DFT results

Al<sub>4</sub>BP<sub>4</sub>Sb in R3m, at 3 GPa by SevenNet-l3i5 (machine-learned potential) (remark: without LO-TO splitting) => maximum zone-center phonon frequency (no LO-TO splitting) 519 cm-1
SrSb2O4 in C2/m by r2SCAN+D3(BJ) => D<sub>calc</sub> 5.190 g cm⁻³, ⟨d<sub>NN</sub>⟩ 2.031 Å, unit-cell parameter a 19.37 Å, unit-cell parameter b 4.160 Å, c 6.327 Å, β (conventional cell) 97.27 deg
In<sub>2</sub>GaAsBi<sub>2</sub> in I-4m2 by PBEsol => elastic stiffness constant C<sub>33</sub> 60.47 GPa, elastic stiffness constant C<sub>44</sub> 23.82 GPa, Poisson's ratio from the Hill-averaged bulk and shear moduli 0.314, polycrystalline P-wave velocity 3.164 km s⁻¹, transverse acoustic velocity v<sub>T</sub> in polycrystalline form 1.648 km s⁻¹, Debye temperature Θ<sub>D</sub> from the average sound velocity 172.1 K
KRb3BeP2 in R3m by r2SCAN => maximum zone-centre phonon frequency ω<sub>max</sub> of the modelled cell 864.1 cm-1, Rb<sub>4</sub>BeP<sub>2</sub>–K<sub>4</sub>BeP<sub>2</sub> mixing energy (R-3m endmembers as reference) 6.389 meV atom⁻¹